DFT results

Crystal, Space group, System, Method, Remark, Result
V3Cr4, R3m, "(11-20) surface, 10.1 Å film", HSE06, -, N(E) within ~0.2 eV of E_F 0.655 states/eV per atom
La₂AsSe (1 1 0) surface, P4/mmm, 9.1 Å film, r2SCAN, doubtful, N(E) within ~0.2 eV of E_F 0.334 states/eV per atom
TiNbMoCo, Imm2, -, WC, -, N(E) within ~0.2 eV of E_F 1.170 states/eV per atom; average Fermi velocity 2.777 10⁵ m/s
Co6BSn2, Fm-3m, "(111) surface, 4.3 Å film", HSE06, -, N(E) within ~0.2 eV of E_F 0.201 states/eV per atom; largest atomic spin magnetic moment 1.934 μB
ScIn₂Se₄, R3̄m, "2D slab, 2 layers", r2SCAN+D3(BJ), -, N(E) within ~0.2 eV of E_F 0.520 states/eV per atom
CaGa2Al2, P4/nmm, "(100) surface, 4.3 Å film", r2SCAN+rVV10, doubtful, N(E) within ~0.2 eV of E_F 0.348 states/eV per atom
V, Im-3m, "(11-20) surface, 10.7 Å film", HISS, -, N(E) within ~0.2 eV of E_F 1.034 states/eV per atom
Eu (101̄0) surface, P6₃/mmc, 9.9 Å film, PBEsol, -, N(E) within ~0.2 eV of E_F 2.036 states/eV per atom; spin polarization near the Fermi level 48.15 %; largest atomic spin magnetic moment 7.380 μB
MgPt₂Si₂, C2/m, -, LDA, -, N(E) within ~0.2 eV of E_F 0.278 states/eV per atom
Y₂C (0 0 1) surface, Fd3̄m, 10.2 Å film, r2SCAN+SOC, -, N(E) within ~0.2 eV of E_F 0.588 states/eV per atom
BaPdNiGa, R3m, -, vdW-DF-cx, -, N(E) within ~0.2 eV of E_F 0.528 states/eV per atom; average Fermi velocity 4.325 10⁵ m/s
MnSnSe4, P2/m, "sheet, 2 layers", r2SCAN+rVV10, -, N(E) within ~0.2 eV of E_F 0.162 states/eV per atom; spin polarization near the Fermi level 35.02 %; largest atomic spin magnetic moment 3.400 μB
Pt₄PdZn₅, P4/mmm, -, r2SCAN, -, N(E) within ~0.2 eV of E_F 0.211 states/eV per atom
monoclinic 1T'-WTe₂, -, "2D slab, 3 layers", rVV10, -, N(E) within ~0.2 eV of E_F 0.197 states/eV per atom
Co₂PtAl₃ (1 0 1) surface, P4/mmm, 10.7 Å film, PBEsol, -, N(E) within ~0.2 eV of E_F 0.546 states/eV per atom
Ga2SbS4, I4/m, "(100) surface, 3.6 Å film", rMS-RPBEl, -, N(E) within ~0.2 eV of E_F 0.733 states/eV per atom
Heusler MnRu₂Sn (1 1 0) surface, -, 6.5 Å film, r2SCAN+rVV10, not the ground state, N(E) within ~0.2 eV of E_F 0.898 states/eV per atom; largest atomic spin magnetic moment 4.028 μB
Hf₄TiN₄, I4/m, -, TM, -, N(E) within ~0.2 eV of E_F 0.461 states/eV per atom
HfTaSe₂Te₂, Cm, "2D slab, 3 layers", rVV10, -, N(E) within ~0.2 eV of E_F 0.506 states/eV per atom
TiNb2Mo3, Amm2, "(110) surface, 7.8 Å film", vdW-DF3-opt2, -, N(E) within ~0.2 eV of E_F 1.193 states/eV per atom
Y₃GeTe₂ (1 0 0) surface, Immm, 8.4 Å film, r2SCAN+SOC, -, N(E) within ~0.2 eV of E_F 0.521 states/eV per atom
Ru2IrCo, P-6m2, "(11-20) surface, 5.3 Å film", r2SCAN, -, N(E) within ~0.2 eV of E_F 1.161 states/eV per atom; spin polarization near the Fermi level 9.06 %; largest atomic spin magnetic moment 2.143 μB
HfZrTa₂Se₈, C2/m, "2D slab, 2 layers", r2SCAN+D3(BJ), -, N(E) within ~0.2 eV of E_F 0.364 states/eV per atom
Ni₂SnAs (0 0 1) surface, Pmmn, 6.5 Å film, mBEEF, doubtful, N(E) within ~0.2 eV of E_F 0.604 states/eV per atom